DFT results

At the r2SCAN shifted to the HSE06 gap level, CsTlBeF4 (P21/m) shows a direct absorption onset at α = 1 μm⁻¹ of 5.25 eV, a theoretical blueshift of the absorption onset from the bandgap of 0.00 eV, a direct absorption onset at α = 10 μm⁻¹ of 5.42 eV, a direct absorption coefficient at 589 nm of 0.00 per μm and an ideal solar cell efficiency for a 0.5 μm thick absorber with direct absorption only of 0.0 %.

At the HSE06 level, Gd(IO3)3 (No. 14) shows a theoretical energy band gap of 4.99 eV.